Simulation summary

Q: What does G0W0@HSE06 give for ZnNi9O10 [P-1]?
A: The exchange splitting of the conduction band minimum from G0W0 on top of HSE06 is 0.06 eV, the Eg (G0W0/HSE06) is 4.55 eV and the valence band edge spin splitting (HSE06+G0W0) is 0.18 eV.